Simulation summary

single CuInP2S6-type layer of CuLaP2Se6, uniform polarization reversal at fixed lattice | LDA (remark: not checked against measurements) | switching barrier 132.37 meV per 10-atom cell